Computed values

Dy<sub>3</sub>Al<sub>2</sub> in P4<sub>2</sub>/mnm, without spin polarization | PBE | energy of formation: -0.33 eV per atom
TlS in Cmce | r2SCAN+rVV10 | energy of formation: -0.32 eV per atom [experiment: TlS (I4/mcm): formation enthalpy = -52.72 kJ/mol (298 K)]
CsReCl<sub>4</sub> in I4/mcm | r2SCAN+rVV10 | energy of formation: -1.16 eV per atom
Mn<sub>3</sub>Al<sub>2</sub>Si<sub>4</sub> in C222 | r2SCAN | energy of formation: -0.20 eV per atom
beta-HfNBr in R-3m | r2SCAN+rVV10 | energy of formation: -1.95 eV per atom
Be<sub>5</sub>Al<sub>3</sub>B<sub>4</sub> in I-42m | PBE | energy of formation: -0.03 eV per atom
CuNiMn<sub>3</sub>O<sub>8</sub> in R3m | r2SCAN+U | energy of formation: -1.55 eV per atom
CePtGe in Amm2 | r2SCAN | energy of formation: -1.13 eV per atom